Computed values

Calculations on an O atom (bonded to 1 Ga and 2 Zn at 1.83 to 1.95 Å) (the lower in coupling of 2 such) in amorphous InGaZnO4 quenched at 3 K/ps (no defects, quench #2) with r²SCAN with semicore states (remark: such values missed their lab check; a learned potential made the glass) yield a NQCC C_Q for ¹⁷O of 4.77 MHz. Calculations on H2O adsorbed on a full inhibitor layer of benzotriazole (bound by benzotriazole + NH2* → C6H4N3* + NH3; 3.4 per nm²) on amorphous Si3N4 film surface with NH2 and NH site densities of 4.3 and 4.3 nm⁻², respectively (simulation cell cross-section 1.16 nm²) with optB88-vdW//r²SCAN+rVV10 (remark: r2SCAN+rVV10 missed its lab check on layers' densities and losses; one patch of a glass that a learned potential made; the slab has a lower form) yield an adsorption energy for molecular (undissociated) adsorption, negative if favourable of -0.65 eV. With LAK on r²SCAN geometries, we obtain for an O atom (bonded to 2 In and 2 Zn at 1.98 to 2.21 Å) in amorphous multicomponent oxide with In, Ga and Zn cations in a mole ratio of 2:1:3 (no defects, quench #1) (remark: such values missed their lab check; a learned potential made the glass) a NQCC C_Q for ¹⁷O of 2.18 MHz. Calculations on an O atom (bonded to C) of intact adsorbed CoCp(CO)2 on amorphous Al2O3 surface at a coverage of 7.2 F atoms per nm² (adsorbate coverage of 0.90 per nm²) with HSE06 ΔSCF on r²SCAN+rVV10 geometries (remark: its lab check passed, but had no case like this; one small patch, and a learned potential made the glass; the surface is metastable, as it has a lower form; a bond of the surface opens) yield an O 1s binding energy (referenced to the vacuum level of the adsorbate-free surface, calibrated to one measured line) of 539.78 eV and a ΔBE(O 1s) vs. the substrate peak of 2.06 eV. With PBE0-D3(BJ)//ωB97X-D3(BJ), we obtain for the gas-phase ion-pair formation e⁻ + Pd(allyl)2 → Pd(allyl)⁺ + allyl⁻ + e⁻ (remark: not checked against measurements) a thermochemical threshold at 0 K of 8.87 eV. With rev-vdW-DF2//r²SCAN+rVV10, we obtain for the reaction SiH2Cl* → SiH2* + Cl* (decomposition of an adsorbed fragment; the group's Cl moves to a surface Si atom that is two bonds from its site, and its Si atom bonds to a surface Si atom that is bonded to its site) at neighbouring atoms of two dimers in one row (Si-SiH2Cl and Si-Cl) on otherwise unpassivated Si(001)-(2×1) (periodic surface cell, 2.36 nm²) (remark: not checked against measurements) a reaction energy to the product at the most stable site found of -0.99 eV. Calculations on substitutional Cl on the Ru sublattice at the Σ7 (321)/[-111] STGB in CsCl-type RuAl (solute concentration at the boundary of 1 atom/1.00 nm²) with RPBE (remark: not checked against measurements) yield a segregation energy at the most stable site, relative to a substitutional site in bulk RuAl (negative = favorable segregation) of -1.56 eV. Calculations on Pb3AgZr5 in P63/mcm, No. 193 (r²SCAN geometry) with hybrid DFT (HSE06) yield a Sharvin conductance per unit area through the (0001) plane of 0.531 ×10¹⁵ S/m², a Sharvin conductance per unit area through the (10-10) plane of 0.203 ×10¹⁵ S/m², a Sharvin conductance per unit area through the (11-20) plane of 0.205 ×10¹⁵ S/m² and a Sharvin conductance per unit area through the (10-11) plane of 0.435 ×10¹⁵ S/m². Calculations on a surface Mo atom (bonded to O and 10 Mo, and to S of the adsorbate; 1.0 Å below the adsorbate-free surface's top heavy atom) beside intact adsorbed BuSH on p(2×1)-O/Mo(110) (0.5 ML, threefold hollow) (adsorbate coverage of 0.89 per nm²) with r²SCAN+rVV10 (remark: at best metastable, as a reacted form is lower) yield a bond distance R(Mo–O) of 2.11 Å, a shortest Mo–Mo bond of 2.60 Å, a largest bonded Mo–Mo distance of 3.25 Å and a Mo–S bond length to the adsorbate of 2.59 Å. Calculations on gaseous RhF(CO)2⁻ (doublet, anion of: dicarbonylfluororhodium) with ωB97X-D3(BJ) yield an interatomic distance d(Rh-F) of 2.035 Å, a length of the shortest bond between central Rh and ligand C of 1.823 Å, a longest Rh(center)–C(ligand) distance of 1.840 Å, a ∠C–Rh–C of 91 °, a narrowest C–Rh–F angle of 123 ° and a largest ∠C–Rh–F of 146 °. Calculations on a full inhibitor layer of acetic acid (bound by AcOH + OH* → C2H3O2* + H2O) on amorphous TiO2 with 4.1×10¹⁴ OH/cm² (4.1 molecules per nm² in a 1.46 nm² surface cell) with r²SCAN+rVV10 (remark: this method missed its lab check on layers' densities and losses; one patch of a glass that a learned potential made) yield an average ΔE of reaction per molecule of -0.27 eV and a reaction energy for refilling the vacancy left by the most weakly bound molecule of -0.22 eV. With PBEsol + Boltzmann transport, we obtain for H/bcc-W(100) (8.1 atoms nm⁻², randomly deposited, then annealed) (mean over 2 configurations, 161 Å² surface unit cell) (remark: the same calculation in r2SCAN missed its lab check; the bare face reconstructs in this cell) a non-specularity 1 − p of electron scattering (0 if specular) of 0.806 and a resistivity size-effect coefficient per surface, Δρ × t, thick-film limit of 13.95 μΩ cm nm. With rev-vdW-DF2, we obtain for the reaction Mo(NH3)Cl* → Mo(NH3)* + Cl* on Mo/N-terminated β-Mo2N(001) (remark: this method missed its lab check) an activation energy (E_a) relative to the adsorbed reactant state of 0.23 eV. With LAK on r²SCAN geometries, we obtain for SnO2 (P42/mnm) heavily doped with Nb to 1.1×10²¹ cm⁻³ (4.17% substitution of Sn) (neutral dopants on a regular lattice, r2SCAN cell of the dopant-free crystal, SOC off) (remark: the same calculation in HSE06 missed its lab check; dopant states pin the Fermi level, so the carrier count is an estimate) a calculated doping-induced band gap change between the host-like band edges of 0.150 eV. With r²SCAN-D4//ωB97X-D3(BJ), we obtain for the gas-phase dissociation NiHI → NiI + H (remark: not checked against measurements; an electronic state is unsure) a bond dissociation energy at 0 K of 2.58 eV. Calculations on an O atom (bonded to 1 In and 2 Ga; 2.68 Å from the defect) at an O vacancy (charge 0; the missing O was bonded to 3 In and 1 Ga; nearest metals In at 1.4 Å, Ga at 2.1 Å, In at 2.3 Å, In at 2.6 Å and Zn at 3.3 Å) in amorphous multicomponent oxide with In, Ga and Zn cations in a mole ratio of 3:2:1 with LAK on r²SCAN geometries (remark: such values missed their lab check; a learned potential made the glass; it may ionize in a larger cell; the sign means little, as η is near 1) yield a NQCC C_Q for ¹⁷O of -4.89 MHz. With r²SCAN molecular dynamics, we obtain for a recoiling Hf atom in HfO2 (monoclinic baddeleyite structure, axes a < b < c, β = 99°, bonded to 7 O, 192-atom cell at 0 K, kicked along [1 0.27 -0.19], 39° from pointing at a bonded neighbour, on a line that passes 0.9 Å from the O atom 4.3 Å ahead) a max. PKA displacement (E_PKA = 9.95 eV) of 1.33 Å, a max. PKA displacement (E_PKA = 14.3 eV) of 2.32 Å, a max. PKA displacement (E_PKA = 17.2 eV) of 2.56 Å, a max. PKA displacement (E_PKA = 20.6 eV) of 2.71 Å, a max. PKA displacement (E_PKA = 24.8 eV) of 2.87 Å and a max. PKA displacement (E_PKA = 29.7 eV) of 3.02 Å. With ωB97M-V//ωB97X-D3(BJ), we obtain for the gas-phase electron-impact dissociative ionization GeO(OH)2 + e⁻ → OH⁺ + GeO(OH) + 2e⁻ (remark: not checked against measurements) a thermochemical threshold at 0 K of 16.79 eV. Calculations on one Ga atom on free-standing monolayer h-BN with a single B vacancy (where it lands) with r²SCAN+rVV10 yield an atoms-in-molecules (AIM) charge on Ga of 1.66 e, a m_Hirshfeld(Ga) of 0.00 μB, a spin moment of the whole cell (N↑ − N↓) of 0 μB and a shortest Ga-N distance of 1.77 Å. With DFT (PBEsol), we obtain for polar orthorhombic (Pca21) ZrO2 with Ce on 6.25% of the cation sites ((111) film at -3% biaxial strain, one quasi-random Zr30Ce2O64 cell, uniform polarization reversal with the polar and spacer layers swapping roles) (remark: the same calculation in r2SCAN+rVV10 missed its lab check; real films switch at far lower fields) an intrinsic E_c from the steepest slope of the path (forward) of 8.1 MV/cm and an intrinsic coercive field from the maximum slope of the switching path, backward of 8.1 MV/cm. With binary-encounter-Bethe (BEB) theory on Hartree-Fock orbitals with an ωB97M-V threshold, we obtain for gaseous W(O)H2 (name: dihydridooxotungsten) (remark: not checked against measurements; Hartree-Fock's electronic state may differ from DFT's) a total electron-impact ionization cross section at 10 eV of 0.0293 Å², a total electron-impact ionization cross section at 12 eV of 0.212 Å², a total electron-impact ionization cross section at 15 eV of 0.958 Å², a total electron-impact ionization cross section at 20 eV of 2.65 Å², a total electron-impact ionization cross section at 30 eV of 4.82 Å² and a total electron-impact ionization cross section at 50 eV of 6.42 Å². Calculations on the gas-phase reaction Al(CH3)BrCl → AlCl + CH3Br with r²SCAN+rVV10//PBE0-D3(BJ) (remark: not checked against measurements) yield a reaction enthalpy at 298 K of 304.7 kJ mol⁻¹. With r²SCAN+rVV10 with HSE06 band edges, we obtain for a Ga-for-As substitution (Ga_As) in As2Se3 (arsenic selenide) in C2/m, No. 12 (at the 4i position with 6 Se nearest neighbours at 2.68 Å on average) (remark: a charge may not be stable; a lower state may be missing; this method missed its lab check) an ε(2-/0) − E_v of 0.95 eV and an E_c − ε(2-/0) of 0.11 eV. Calculations on Ag2CaGe2 in I4/mmm, No. 139 ((100) single crystal, in-plane transport perpendicular to [010], fully diffuse surface scattering (p = 0)) with r²SCAN + a Boltzmann size-effect model (remark: not checked against measurements; its bulk resistivity comes from a calculation that missed its lab check) yield a 295 K resistivity of a square nanowire, 5 nm × 5 nm cross-section of 29.8 μΩ-cm, a 295 K resistivity of a square nanowire, 10 nm × 10 nm cross-section of 19.0 μΩ-cm and a 295 K resistivity of a square nanowire, 20 nm × 20 nm cross-section of 13.5 μΩ-cm. With r²SCAN+rVV10, we obtain for Fe-doped, O-deficient tetragonal Hf0.5Zr0.5O2 (P42/nmc) with Fe on 6.25% of cation sites and compensating vacancies on 1.56% of O sites (unstressed, disorder represented by a single Hf15Zr15Fe2O63 quasirandom cell) (remark: the cell is held, and may deform if free) an effective polar phonon wavenumber of 202 1/cm. Calculations on the formation of the loosely bound complex BCl(NH3)⁻ and a free Cl atom by DEA to BCl2(NH3) in the gas phase with B2GP-PLYP-D3(BJ)//ωB97X-D3(BJ) (remark: not checked against measurements) yield a thermochemical threshold at 0 K of 4.38 eV. With HSE06 on r²SCAN+rVV10 geometries, we obtain for the 180° domain wall on (100) in polar orthorhombic (Pca21) Hf0.5Zr0.5O2 (with the tetragonal pattern kept and the polar layers in register, cations ordered in planes that alternate along c, at -2% biaxial strain across the polar axis) (remark: not checked against measurements; the cell's two walls differ) a domain-wall energy of 242.2 mJ/m² and an areal energy barrier for the whole domain wall to move by one step, oxygen not leaving its cation tetrahedron of 78.1 mJ/m². With DFT (r2SCAN), we obtain for an O atom (bonded to 2 In and 2 Zn; 3.99 Å from the defect) at an O vacancy holding one H (charge +1; as H on metal; the missing O was bonded to 1 In and 3 Zn; nearest metals Zn at 1.6 Å, Zn at 2.3 Å, In at 2.3 Å, Zn at 2.9 Å and Zn at 3.6 Å) in amorphous In-Zn-O with In:Zn = 1:2 (remark: such values missed their lab check; a learned potential made the glass; includes a lasting rearrangement of the glass) a NQCC C_Q for ¹⁷O of 3.93 MHz and an EFG tensor asymmetry of 0.41. Calculations on the reaction RhCl(CO)2* + BH2* → Rh(CO)2* + BH2Cl* on Rh(211) with rev-vdW-DF2 yield a Rh-Cl bond length in the transition state (breaking bond) of 2.89 Å, a r(Cl···B) of the newly forming bond in the transition structure of 2.19 Å, an abs(ν_imag) at the TS, rigid slab of 198 1/cm, a q_ads(TS), net Bader charge of -0.47 e and a zero-point energy correction to the forward activation energy of 0.07 eV. Calculations on HfI4 adsorbed on a full inhibitor layer of (dimethylamino)trimethylsilane (bound by SiMe3(NMe2) + H* → SiC3H9* + C2H7N; 2.8 per nm²) on amorphous SiO2 with 4.1 OH per nm² (1.45 nm² cell) with transition-state theory on optB88-vdW//r²SCAN+rVV10 (remark: not checked against measurements; one patch of a glass that a learned potential made; the slab has a lower form; with estimated vibrations) yield a log10(k_des/s⁻¹) for molecular desorption at 150 °C of 11.6 and a log10(k_des/s⁻¹) for molecular desorption at 250 °C of 12.8. With r²SCAN on HSE06 geometries, we obtain for the H–H complex (H_i–H_i) in rock-salt magnesia (charge +1, spin 1/2, about D2h symmetry, nucleus: O with 6 Mg at 2.07 to 2.16 Å, 3.07 Å from the atom with the most spin, mean of 4 alike) (remark: this charge is never the stable one) a ¹⁷O nuclear quadrupole coupling e²Qq/h of -0.21 MHz and a net spin within the atom's Voronoi cell of 0.014 electrons. With r²SCAN on r²SCAN+rVV10 geometries, we obtain for one NH3 molecule in a-SiN:H with 20 at.% H (Si44N62H26 model) (min.-energy site, 1 cell, d(center–nearest atom) = 0.93 Å in pristine glass, min. contact d(N···H) = 1.89 Å) (remark: not checked against measurements; the glass is a bond-switching model; for the intact gas, which may also react with the glass; counted from a lower form of the glass) an E(host + dissolved gas) − E(host) − E(free gas) of -0.33 eV.